First-principles data

1. Ag2CaP2 (I4/mmm, no. 139): DFT-r2SCAN average interband ε₂ between 800 and 2500 nm 11
2. Np2BiRb3O9 (P-3m1, no. 164): r2SCAN shifted to the HSE06 gap index of refraction at 589 nm for light polarized perpendicular to the c-axis 2.51, refractive index nc at 589 nm 2.53